{"formula": "PtSc16Si15O56", "sg": "R-3m, rhombohedral", "xc": "r2SCAN meta-GGA", "atomic volume [A^3/atom]": 9.2}
{"formula": "CsAlWSi2N5", "sg": "P3m1, trigonal", "xc": "r2SCAN+rVV10", "atomic volume [A^3/atom]": 20.7}
{"formula": "Ba3La2GeS4", "sg": "Cm", "xc": "r2SCAN meta-GGA", "crystal density [g/cm3]": 4.74, "energy relative to competing phases [meV atom⁻¹]": 86, "E_coh [eV per atom]": 5.04}
{"formula": "C3HB2N2", "sg": "P-3m1", "xc": "r2SCAN+rVV10", "formation energy per atom [eV per atom]": -0.71}